Computed values

PET-OMat-S (machine-learned potential) predicts that MgCoO2 (R3m) (remark: not the ground state) has a bulk modulus of 118 GPa.

PBE+D3(BJ) predicts that tantalum niobium tungsten selenide (TaNbW₂Se₈) (P6̄m2) has a bulk modulus of 55 GPa.

optB88-vdW gives ordered Cd₀.₅Hg₀.₅S (P3m1) a bulk modulus of 55 GPa.

DFT-PBE predicts that cesium thallium titanium hydride (CsTlTiH₆) (P3m1) has a bulk modulus of 12 GPa.